Calculated properties

[a mean-field microkinetic model on optB88-vdW//rev-vdW-DF2 (worse than guessing on published processes)] AB-type Ir-on-Ir(211) thermal ALD (A = Ir(acac)3, B = O₂), doses: 10 Pa for 2 s then 100 Pa for 10 s, with 5 s purges, acac: acetylacetonate (remark: this model missed its lab check; every site acts as a step edge in the model; the model has no sink for the precursor's carbon, so any that stays limits growth; no sign that the precursor is stable; crowding rests on a rough rule; near this end, the outcome rests on a by-product's vapour pressure, which is very unsure; near this end, etching may be this functional's error): upper temperature limit of the ALD window (scanned from 50 to 400 °C) = 375 °C
[a mean-field microkinetic model on optB88-vdW//rev-vdW-DF2 (worse than guessing on published processes)] AB-type Cu-on-Cu(111) thermal ALD (A = Cu(acac)2, B = O₂), doses: 10 Pa for 2 s then 100 Pa for 10 s, with 5 s purges, acac: acetylacetonate (remark: this model missed its lab check; the growth of metal is probably false, as such processes give oxides; the precursor already loosens a ligand as it lands; the model has no sink for the precursor's carbon, so any that stays limits growth; no sign that the precursor is stable; saturation is unsure, as dense layers rebuild the surface): upper temperature limit of the ALD window (scanned from 50 to 400 °C) = 350 °C